Task: estimate the PBEsol on rescaled r²SCAN geometries result for Ta2N (space group P-3m1) (remark: not checked against measurements).
Answer: bulk ballistic conductance per area at 300 K (along [10-10]) 0.697 ×10¹⁵ S/m²

Q: What does r2SCAN give for Ta at the coincidence interface of Ir(111) with Al-terminated α-Al2O3(0001) (substituting on the most compressed Ir site, one solute atom per 0.77 nm², matched at 3:1 surface cells, rotated by 30°, Al2O3 strained by -1.1% and -1.1%) (remark: not checked against measurements; an idealized interface, with no sites tried inside the Al2O3; the cell's two interfaces act on each other across the thin layer)?
A: The segregation energy from a substitutional site in bulk Ir (negative if bound) is -0.49 eV.

Task: estimate the DD-PBE0 on HSE06 geometries result for a Tc atom occupying a Mg lattice site in cubic MgO (space group #225) (charge 0, spin 1/2, about D4h symmetry, nucleus: Mg with 6 O at 2.09 to 2.12 Å, 2.99 Å from the atom with the most spin, mean of 4 alike).
Answer: quadrupole coupling eQVzz/h of ²⁵Mg 0.90 MHz and net spin on the atom (in its Voronoi cell) 0.002 electrons

Q: What does r2SCAN give for an O atom (bonded to 3 In and 1 Zn; 2.85 Å from the defect) at interstitial H (charge -1; as a hydroxyl; nearest metals Zn at 2.5 Å, In at 2.6 Å, In at 2.6 Å, Zn at 2.7 Å and In at 2.9 Å) in amorphous ternary oxide containing indium and zinc in a mole ratio of 2 to 1 (remark: not checked against measurements; a learned potential made the glass; it may ionize in a larger cell; metals trap two of the electrons, and in HSE06 such forms are almost never as stable as charge +1; includes a lasting rearrangement of the glass; without the cell's charged background, about 0.2 eV higher per unit of positive charge; with the core hole its sign may differ)?
A: The initial-state O 1s binding-energy shift (relative to its element's mean in the defect-free film) is 0.05 eV and the initial-state O 1s binding-energy shift (relative to the same atom without the defect) is -0.16 eV.

Q: What does HSE06 give for F on O's site next to Mg on Al's site in alpha-Al2O3 (space group R-3c) (charge +1, spin 1/2, about C1 symmetry, nucleus: O with 4 Al at 1.87 to 2.03 Å, 2.49 Å from the atom with the most spin) (remark: HSE06, which gave the structure, may spread the hole too far)?
A: The isotropic ¹⁷O hyperfine coupling a is -17.0 MHz, the axial ¹⁷O hyperfine coupling b (A∥ = a + 2b) is -25.6 MHz, the quadrupole coupling eQVzz/h of ¹⁷O is -1.10 MHz, the field-gradient asymmetry η is 0.84, the net spin on the atom (in its Voronoi cell) is 0.148 electrons and the net s spin on the atom (in its PAW sphere) is 0.003 electrons.

Task: estimate the RPBE//rev-vdW-DF2 result for CH<sub>4</sub> adsorbed on the CH<sub>3</sub>-precovered (7.9 nm⁻²), Al/Rh-terminated RhAl(110) surface (1.01 nm² cell) (remark: the same calculation in rev-vdW-DF2 missed its lab check on clean surfaces).
Answer: adsorption energy (negative if bound) 0.05 eV and change in adsorption energy from the clean surface (positive if weaker) -0.02 eV

Q: What does r²SCAN+rVV10 give for an antiparallel bilayer of GaSe-type AlSe on PtSe2 with its upper layer shifted 5/12 of the cell's long diagonal from AbC CbbC stacking (sites lettered from the bottom, anions in capitals, strained to a common lattice, AbC AccA is at 1/3) (remark: not checked against measurements)?
A: The energy relative to AbC AccA stacking is 8.60 meV per unit cell, the interlayer spacing between the facing atomic planes is 3.300 Å and the electrostatic potential step (vacuum above minus below) is 205.8 mV.

Task: estimate the BEEF-vdW + harmonic transition-state theory on rescaled rev-vdW-DF2 geometries and vibrations result for nitrogen in-diffusion at W(100) (1.2 N atoms/nm², from its most stable site up to 2.15 Å deep to that 2.15 to 4.3 Å deep) (remark: the same calculation in rev-vdW-DF2 missed its lab check).
Answer: log10 of the rate constant in s⁻¹ (200 °C) -1.2, log10 of the rate constant in s⁻¹ (300 °C) 1.3 and log10 of the rate constant in s⁻¹ (400 °C) 3.0

Task: estimate the r2SCAN result for an O atom (bonded to 1 In and 1 Ga; 2.71 Å from the defect) at interstitial H (charge +1; as a hydroxyl; nearest metals In at 2.5 Å, In at 2.7 Å, In at 2.9 Å, In at 3.0 Å and In at 3.1 Å) in amorphous ternary oxide containing indium and gallium in a mole ratio of 3 to 1 (remark: not checked against measurements; a learned potential made the glass; without the cell's charged background, about 0.2 eV higher per unit of positive charge; with the core hole its sign may differ).
Answer: initial-state O 1s binding-energy shift (relative to its element's mean in the defect-free film) -0.37 eV and initial-state O 1s binding-energy shift (relative to the same atom without the defect) 0.12 eV

Q: What does DD-r²SCAN give for an In-on-P antisite defect in zinc-blende InP (net spin 3 μB at charge +1 and 2 μB at charge 0) (remark: such values missed their lab check)?
A: The relaxation energy (charge +1, from the geometry of charge 0) is 0.25 eV, the Huang Rhys factor (charge +1, from the geometry of charge 0) is 17, the effective phonon energy (charge +1, along the +1/0 configuration coordinate) is 13 meV, the relaxation energy (charge 0, from the geometry of charge +1) is 0.27 eV, the Huang Rhys factor (charge 0, from the geometry of charge +1) is 17 and the effective phonon energy (charge 0, along the +1/0 configuration coordinate) is 15 meV.

Q: What does HSE06 ΔSCF on r²SCAN+rVV10 geometries give for a Br atom (bonded to Si) of intact adsorbed SiBr4 on hydroxyl-covered monoclinic HfO<sub>2</sub>(-111) with OH densities of 2.3 nm⁻² (terminal) and 2.3 nm⁻² (bridging) (coverage 0.76 per nm²) (remark: its lab check passed, but had no case like this; partly dissociated, with a bond stretched by over 18%; at best metastable, as a reacted form is lower)?
A: The core-level Br 3d5/2 binding energy (from the vacuum level of the adsorbate-free surface, calibrated to one measured line) is 73.86 eV.

Q: What does optB86b-vdW on r²SCAN geometries give for interstitial Ga in tetragonal Nb<sub>4</sub>N<sub>3</sub> (space group #139) (remark: not checked against measurements)?
A: The solution energy (against bulk Ga) is 3.57 eV.